Simulation summary

According to LDA, the (010) surface of VW3 (space group Cmmm) (11.1 Å film) has a DOS near E<sub>F</sub> (about ±0.2 eV) of 0.789 states/eV per atom.
According to PBEsol, orthorhombic WMo intermetallic (space group Imma) has a DOS near E<sub>F</sub> (about ±0.2 eV) of 0.524 states/eV per atom and an avg. Fermi velocity v<sub>F</sub> of 7.130 10⁵ m/s.
According to PBE, the (11-20) surface of PtSeTe (space group P-3m1) (5.9 Å film) (remark: doubtful) has a DOS near E<sub>F</sub> (about ±0.2 eV) of 0.405 states/eV per atom.
According to PBE, the (001) facet of orthorhombic PtCo<sub>2</sub>Si<sub>6</sub> (platinum cobalt silicide) (space group Immm) (thickness t = 11.5 Å) has a DOS near E<sub>F</sub> (about ±0.2 eV) of 0.465 states/eV per atom.
According to PBE, trigonal C4 Si3 V1 (space group P3m1) has a DOS near E<sub>F</sub> (about ±0.2 eV) of 0.257 states/eV per atom, a spin polarisation in the vicinity of the Fermi level of -20.72 % and a highest spin magnetic moment among all atomic sites of 0.380 μ_B.
According to PBEsol, the (101) facet of tetragonal Zr<sub>2</sub>Rh intermetallic (space group I4/mcm) (thickness t = 6.3 Å) has a DOS near E<sub>F</sub> (about ±0.2 eV) of 1.404 states/eV per atom.
According to optB88-vdW, the (100) facet of monoclinic AgCu<sub>2</sub>Al<sub>3</sub> intermetallic (space group C2) (thickness t = 6.8 Å) (remark: doubtful) has a DOS near E<sub>F</sub> (about ±0.2 eV) of 0.364 states/eV per atom.
According to PBE, the (10-10) surface of L11 NiCu (space group R-3m) (4.4 Å film) has a DOS near E<sub>F</sub> (about ±0.2 eV) of 1.158 states/eV per atom, a spin polarisation in the vicinity of the Fermi level of -62.37 % and a highest spin magnetic moment among all atomic sites of 0.638 μ_B.
According to PBE, trigonal C1 N1 Nb2(11-20) surface (space group P3m1) (thickness t = 6.5 Å) has a DOS near E<sub>F</sub> (about ±0.2 eV) of 0.527 states/eV per atom.
At the LDA level, orthorhombic Ge1 Si1 W1(010) surface (space group Fmm2) (thickness t = 20.9 Å) shows a DOS near E<sub>F</sub> (about ±0.2 eV) of 0.464 states/eV per atom.
According to r2SCAN, the (11-20) facet of trigonal WMo<sub>2</sub>CrN<sub>4</sub> (tungsten molybdenum chromium nitride) (space group P-3m1) (thickness t = 5.6 Å) (remark: doubtful) has a DOS near E<sub>F</sub> (about ±0.2 eV) of 0.554 states/eV per atom.
At the LDA level, the (11-20) facet of rhombohedral Hf<sub>3</sub>ZrN<sub>4</sub> (hafnium zirconium nitride) (space group R-3m) (thickness t = 8.0 Å) shows a DOS near E<sub>F</sub> (about ±0.2 eV) of 0.515 states/eV per atom.
At the PBE level, a (100) slab of tin (Sn) (thickness ≈ 9 Å, Si substituted for the outermost Sn) shows a DOS near E<sub>F</sub> (about ±0.2 eV) of 0.620 states/eV per atom.
At the r2SCAN level, the (11-20) facet of trigonal NbWMo intermetallic (space group P3m1) (thickness t = 6.7 Å) shows a DOS near E<sub>F</sub> (about ±0.2 eV) of 0.885 states/eV per atom.
According to LDA, rhombohedral As1 I1 Mo1 (space group R3m) has a DOS near E<sub>F</sub> (about ±0.2 eV) of 0.245 states/eV per atom and an avg. Fermi velocity v<sub>F</sub> of 3.531 10⁵ m/s.
According to PW91, tetragonal MoGaAs (molybdenum gallium arsenide) (space group I4mm) has a DOS near E<sub>F</sub> (about ±0.2 eV) of 0.222 states/eV per atom and an avg. Fermi velocity v<sub>F</sub> of 3.587 10⁵ m/s.
At the r2SCAN level, a (100) film of TiNbO4 (about 13 Å thick ({110} on the underlying tetragonal axes), with S for the outermost O) shows a DOS near E<sub>F</sub> (about ±0.2 eV) of 0.357 states/eV per atom, a spin polarisation in the vicinity of the Fermi level of 34.91 % and a highest spin magnetic moment among all atomic sites of 0.229 μ_B.
According to vdW-DF-cx, TiSi (space group Cmmm) has a DOS near E<sub>F</sub> (about ±0.2 eV) of 0.598 states/eV per atom.
According to PBE, the (010) surface of Ti2CrN3 (space group Immm) (8.4 Å film) has a DOS near E<sub>F</sub> (about ±0.2 eV) of 0.359 states/eV per atom, a spin polarisation in the vicinity of the Fermi level of -23.75 % and a highest spin magnetic moment among all atomic sites of 2.439 μ_B.
According to PBEsol, monoclinic Ge1 Mo2 Si1 (space group P2<sub>1</sub>) has a DOS near E<sub>F</sub> (about ±0.2 eV) of 0.674 states/eV per atom.
At the PBEsol level, hexagonal titanium(II) sulfide (TiS) (space group P6<sub>3</sub>/mmc) shows a DOS near E<sub>F</sub> (about ±0.2 eV) of 0.614 states/eV per atom and an avg. Fermi velocity v<sub>F</sub> of 2.723 10⁵ m/s.
According to PBEsol, the (001) facet of orthorhombic PtSn<sub>4</sub> intermetallic (space group Ccce) (thickness t = 12.8 Å) has a DOS near E<sub>F</sub> (about ±0.2 eV) of 0.474 states/eV per atom.
According to PBEsol, the (100) facet of orthorhombic PdNiSi<sub>2</sub> (palladium nickel silicide) (space group Pmn2<sub>1</sub>) (thickness t = 6.8 Å) has a DOS near E<sub>F</sub> (about ±0.2 eV) of 0.424 states/eV per atom.
According to PBEsol, the (10-10) facet of hexagonal MgScPtSi (magnesium scandium platinum silicide) (space group P6<sub>3</sub>mc) (thickness t = 3.7 Å) has a DOS near E<sub>F</sub> (about ±0.2 eV) of 1.083 states/eV per atom.
At the PBE level, the (100) facet of orthorhombic Ag<sub>2</sub>CuSn intermetallic (space group Pmn2<sub>1</sub>) (thickness t = 6.9 Å) shows a DOS near E<sub>F</sub> (about ±0.2 eV) of 0.321 states/eV per atom.
At the revPBE level, a sheet of WMoTe4 (space group Pmn21) (3 layers) shows a DOS near E<sub>F</sub> (about ±0.2 eV) of 0.239 states/eV per atom.
According to PBE, WC-type niobium mononitride(11-20) surface (space group P-6m2) (thickness t = 4.4 Å) has a DOS near E<sub>F</sub> (about ±0.2 eV) of 0.906 states/eV per atom.
At the PBE+D3(BJ) level, a sheet of ZrTe2 (space group P-3m1) (3 layers) shows a DOS near E<sub>F</sub> (about ±0.2 eV) of 0.327 states/eV per atom.
At the PBE level, the (11-20) facet of rhombohedral CoAuIn<sub>4</sub> intermetallic (space group R-3m) (thickness t = 6.8 Å) shows a DOS near E<sub>F</sub> (about ±0.2 eV) of 0.716 states/eV per atom.
According to MS2, a (100) film of CoNi3Si4 (about 8 Å thick (on the ordered crystal's own axes), with Sn for the outermost Si) has a DOS near E<sub>F</sub> (about ±0.2 eV) of 0.365 states/eV per atom.
According to PBEsol, the (100) surface of CuBiOTe (space group P4/nmm) (4.0 Å film) has a DOS near E<sub>F</sub> (about ±0.2 eV) of 0.132 states/eV per atom.
According to r2SCAN, orthorhombic hafnium digermanide (HfGe<sub>2</sub>) (space group Cmcm) has a DOS near E<sub>F</sub> (about ±0.2 eV) of 0.245 states/eV per atom.